Q: What does r²SCAN+rVV10 give for the (10-10) surface plane of Cd3TeSe2 in P3m1?
A: The surface energy is 0.4 J/m².

Task: estimate the r2SCAN result for Cu3PSe4 in I-42m.
Answer: modulus of rigidity 30 GPa and E-modulus 79 GPa